First-principles data

bixbyite In<sub>2</sub>O<sub>3</sub>, interstitial oxygen paired with molybdenum on the indium site, defect charge 0, C1 point symmetry
functional: PBEsol at r2SCAN's lattice
d(O–Mo) at the defect: 1.811 Å